Calculated properties

| compound | space group | case | method | remark | result |
|---|---|---|---|---|---|
| Sc5InN6 | C2/m | +2% biaxial strain in the (001) plane | DFT-PBEsol | - | hole mass (harmonic mean over directions) 0.538 m_e; energy relative to the unstrained cell 11.09 meV/atom; mean in-plane stress, positive in tension 7.500 GPa |
| MoSSe3W | Cm | biaxially strained by -2.4% in the (100) plane | GFN1-xTB (tight binding) | - | hole mass (harmonic mean over directions) 1.488 m_e |
| BeSO4 (beryllium sulphate) | I-4 | - | DFT-PBE | doubtful | hole mass (harmonic mean over directions) 4.866 m_e |
| O8SiSnZn4 | F-43m | - | PBE+D3 | doubtful | hole mass (harmonic mean over directions) 2.071 m_e |